Computed values

V3O5F (space group Pmn2_1)
functional: HSE06 fit to orders, Monte Carlo
Curie temperature from HSE06 energy mapping: 119 K

PrCu3ScTc3O12 (space group R-3), transition: Curie
functional: HSE06 fit to orders, Monte Carlo
Curie temperature from HSE06 energy mapping: 196 K